First-principles data

| crystal | symmetry | system | method | γ<sub>surf</sub> [J/m^2] |
|---|---|---|---|---|
| lithium metatantalate (LiTaO<sub>3</sub>) | Cmcm | (0 1 0) face, thickness t = 3.8 Å | MACE-MPA-0 (machine-learned potential) | 2.81 |